DFT results

formula; space group; theory; remark; ΔE_mix vs. C2/m Hf3S2Se2Te2 and C2/m Zr3S2Se2Te2 [meV/atom]
HfZr2S2Se2Te2; Cm; PET-OMat-S (machine-learned potential); doubtful: it includes the strain energy of another functional's geometry; -4.667